DFT results

We ran rMS-RPBEl on a neutral Se-on-Te antisite defect (SeTe) (next to 1 Cd and 3 Hg) in monoclinic Hg3Cd2Se2Te3 (Cm, no. 8) (30 atoms per supercell, pure elements as reference) and found that its formation energy is 0.02 eV. When a neutral Sb vacancy (site 4 of 4) in InGa6As3Sb4 (Imm2) (28-atom cell, from the pure elements) is calculated with PET-MAD-S 1.6 (machine-learned potential), the formation energy is 3.14 eV. We ran DFT (PBEsol) on a neutral missing Al atom (VAl) (next to 11 Al and 1 Cu) in triclinic Al7Cu (P1, no. 1) (32-atom host supercell, Cu-rich regime) and found that its formation energy is 0.59 eV. We ran r2SCAN+D3(BJ)-ATM on a neutral Cd vacancy (site 1 of 3) in Cd3Zn4S7 (Cm) (28-atom cell, from the pure elements) and found that its formation energy is 4.34 eV. We ran MACE-MPA-0 (machine-learned potential) on a neutral missing Ti atom (VTi) in tetragonal TiBaLi2O4 (I-42m, no. 121) (32 atoms per supercell, pure elements as reference) and found that its formation energy is 15.12 eV. When a neutral missing Te atom (VTe) (3-fold site) in tetragonal SnTi4Te8 (I-4m2, no. 119) (26 atoms per supercell, pure elements as reference) is calculated with DFT (PBEsol), the formation energy is 3.14 eV. When a neutral missing Sc atom (VSc) in hexagonal Al3IrRu2Sc3 (P-62m, no. 189) (27 atoms per supercell, pure elements as reference) is calculated with DFT (r2SCAN), the formation energy is 3.62 eV. When a neutral Co-on-Ti antisite in TiCo4Cu (F-43m) (24-atom cell, from the pure elements) is calculated with r2SCAN+rVV10 (remark: doubtful), the formation energy is 1.89 eV. We ran SevenNet-l3i5 (machine-learned potential) on a neutral P-on-N antisite defect (PN) (next to 2 Al and 2 In) in orthorhombic Al2In5N2P5 (Imm2, no. 44) (28 atoms per supercell, pure elements as reference) and found that its formation energy is -0.50 eV. We ran hybrid DFT (HSE06) on a neutral missing Pb atom (VPb) in monoclinic Ti4Pb2O9F2 (C2/m, no. 12) (34 atoms per supercell, pure elements as reference) (remark: doubtful: it includes the strain energy of another functional's geometry) and found that its formation energy is 4.97 eV. When a neutral missing Mn atom (VMn) (site 1 of 2) in orthorhombic FeMn3Nb4 (Pmmm, no. 47) (32 atoms per supercell, pure elements as reference) is calculated with MACE-MPA-0 (machine-learned potential), the formation energy is 1.73 eV. When a neutral Sb-on-Tl antisite defect (SbTl) (site 1 of 2) in triclinic TlSbSe2 (P1, no. 1) (32 atoms per supercell, pure elements as reference) is calculated with SCAN+rVV10 (remark: doubtful: it includes the strain energy of another functional's geometry), the formation energy is 1.62 eV. We ran hybrid DFT (HSE06) on a neutral missing Hf atom (VHf) in hexagonal Bi2MnHf3Sc3 (P-62m, no. 189) (27 atoms per supercell, pure elements as reference) (remark: doubtful: it includes the strain energy of another functional's geometry) and found that its formation energy is 1.60 eV. We ran MS0 on a neutral missing Sr atom (VSr) (site 4 of 4) in monoclinic In3Sr7O2 (P2/m, no. 10) (24 atoms per supercell, pure elements as reference) (remark: doubtful: it includes the strain energy of another functional's geometry) and found that its formation energy is 1.12 eV. We ran DFT (PBEsol) on a neutral missing Zn atom (VZn) in hexagonal ZnNi3Si2 (P6/mmm, no. 191) (36 atoms per supercell, pure elements as reference) and found that its formation energy is 1.94 eV. When a neutral missing Na atom (VNa) (site 2 of 2) in rhombohedral TlLaNa2I6 (R3, no. 146) (30 atoms per supercell, pure elements as reference) is calculated with DFT (r2SCAN), the formation energy is 3.63 eV. When the neutral S self-interstitial (S_i) in orthorhombic HgCuSI (Pna21, no. 33) (32 atoms per supercell, pure elements as reference) is calculated with hybrid DFT (HSE06) (remark: doubtful: it includes the strain energy of another functional's geometry), the formation energy is 1.33 eV. When a neutral H interstitial in LaRh2P2 (P3221) (30-atom cell, from the pure elements) is calculated with DFT (r2SCAN), the formation energy is 0.58 eV. When a neutral Fe-on-Li antisite defect (FeLi) in rhombohedral FeLa2LiO6 (R-3, no. 148) (40 atoms per supercell, pure elements as reference) is calculated with hybrid DFT (HSE06) (remark: not the ground state; doubtful: it includes the strain energy of another functional's geometry), the formation energy is -1.34 eV. When the neutral Te self-interstitial (Te_i) in monoclinic Cu2Te (C2/m, no. 12) (24-atom host supercell, Cu-rich regime) is calculated with HSE06+D3(BJ) (remark: doubtful: it includes the strain energy of another functional's geometry), the formation energy is 1.54 eV. When a neutral missing Pd atom (VPd) (next to 2 Ca and 10 Pd) in cubic Pd7Ca (Fm-3m, no. 225) (32-atom host supercell, Pd-rich regime) is calculated with DFT (r2SCAN) (remark: doubtful), the formation energy is 1.01 eV. When a neutral In-on-Ga antisite defect (InGa) (next to 3 As and 1 Sb) in monoclinic Ga3In2As3Sb2 (Cm, no. 8) (30 atoms per supercell, pure elements as reference) is calculated with DFT (PBEsol), the formation energy is 0.16 eV. We ran PET-OMAD-S (machine-learned potential) on a neutral Al-on-In antisite defect (AlIn) (site 1 of 2) in trigonal AlGaIn2P4 (P3m1, no. 156) (32 atoms per supercell, pure elements as reference) and found that its formation energy is -0.80 eV. When a neutral missing Ti atom (VTi) (site 3 of 4) in trigonal NbTi4ZrN6 (P3m1, no. 156) (48 atoms per supercell, pure elements as reference) is calculated with mBEEF (remark: doubtful: it includes the strain energy of another functional's geometry), the formation energy is 2.75 eV. When a neutral missing Pt atom (VPt) (next to 2 S and 4 Se) in a sheet of ordered PtS0.5Se1.5 (24 atoms per supercell, pure elements as reference) is calculated with TM (remark: doubtful: it includes the strain energy of another functional's geometry), the formation energy is 3.31 eV. We ran DFT (PBEsol) on a neutral Ga-on-In antisite defect (GaIn) (site 3 of 3) in monoclinic GaIn5Sb6 (P2, no. 3) (24 atoms per supercell, pure elements as reference) and found that its formation energy is 0.04 eV. We ran DFT (r2SCAN) on a neutral Cu-on-Mg antisite defect (CuMg) in monoclinic CuAu3Mg (C2/c, no. 15) (30 atoms per supercell, pure elements as reference) and found that its formation energy is 1.26 eV. When the neutral Y self-interstitial (Y_i) in rhombohedral Y8CSe3S4 (R-3m, no. 166) (32 atoms per supercell, pure elements as reference) is calculated with DFT (LDA) (remark: doubtful: it includes the strain energy of another functional's geometry), the formation energy is 3.42 eV. When the neutral In self-interstitial (In_i) in rhombohedral MnIn4CuSe8 (R3m, no. 160) (28 atoms per supercell, pure elements as reference) is calculated with DFT (PBEsol), the formation energy is -0.01 eV. We ran hybrid DFT (HSE06) on a neutral H interstitial (H_i) in WC-type ZrSe (54-atom host supercell, Se-rich regime) (remark: doubtful: it includes the strain energy of another functional's geometry) and found that its formation energy is -0.15 eV. When a neutral W-on-vanadium antisite defect (W_V) in tetragonal W5V4 (I4/mmm, no. 139) (27-atom host supercell, W-rich regime) is calculated with hybrid DFT (HSE06) (remark: doubtful: it includes the strain energy of another functional's geometry), the formation energy is -0.33 eV. When a neutral As vacancy (site 2 of 3) in Ba2AuCu3As4 (P-4m2) (40-atom cell, from the pure elements) is calculated with optB88-vdW, the formation energy is 0.78 eV.